Computed values

1. ZrAl2SrO6 [P4/mmm, #123]: GW (G₀W₀@PBE) computed minimum vertical band gap 3.862 eV
2. ZnCdS2 [P3m1, #156]: HSE06@PBE computed minimum vertical band gap 2.267 eV
3. RbCsCl8 [Pc, #7]: PBE computed minimum vertical band gap 2.483 eV
4. Ge5Si9 [Cm, #8], shear strain of +1.2% between the [001] and [010] directions: PW91 computed minimum vertical band gap 0.985 eV
5. SnZrPb2O6 [Pmm2, #25], cell parameters taken from Pb2TiSnO6: PBE+U computed minimum vertical band gap 2.368 eV
6. In6TeS2Se3, sheet, +1.2% biaxial strain in its plane: HSE06@PBE computed minimum vertical band gap 1.982 eV
7. Ag2KPS4 [I-42m, #121], (100) biaxial strain, ε = +1%: PBEsol computed minimum vertical band gap 1.770 eV
8. Mg6S3SeTe2 [Pmm2, #25]: PBEsol computed minimum vertical band gap 1.988 eV
9. Ca2SbCl [P3m1]: GW (G₀W₀@PBEsol) computed minimum vertical band gap 2.036 eV
10. KCuH2O2 [C2]: HSE06 computed minimum vertical band gap 4.459 eV
11. YLuSi2O7 [C2], on the lattice of LuScSi2O7: PBEsol computed minimum vertical band gap 4.958 eV
12. A-type Y2O3 [P-3m1, #164]: GW (G₀W₀@PBE) computed minimum vertical band gap 6.080 eV; vs experimental value: Y2O3 (cubic, Ia-3): band gap = 5.6 eV
13. AlIn5Sb2As4 [Pmm2, #25]: HSE06 computed minimum vertical band gap 0.504 eV
14. Ga3InSe2S2 [P3m1, #156], +3% axial strain along [1-100] at fixed cross-section: PBE0@PBE computed minimum vertical band gap 2.085 eV
15. Al3PAs2 [Imm2, #44]: LDA computed minimum vertical band gap 1.576 eV
16. Al2Ga2P3As [Pm, #6]: PBE0@PBE computed minimum vertical band gap 2.715 eV